First-principles data

Within OFR2, Na$_{4}$GaBr$_{5}$ in C2/m (same cell size and shape as Na$_{4}$GaI$_{5}$) is found to have a computed minimum vertical band gap of 3.679 eV.
Li$_{8}$Ba$_{2}$Bi$_{3}$Sb in Pm was studied in TASK, where its computed minimum vertical band gap equals 1.507 eV.
Rb2PbBr2I2 in I4/mmm was studied in AM05, where its computed minimum vertical band gap equals 2.015 eV.
C$_{2}$H$_{6}$N$_{10}$O$_{2}$ in P$\bar{1}$ (at 2 GPa) was studied in HSE06+D3(BJ), where its computed minimum vertical band gap equals 4.527 eV.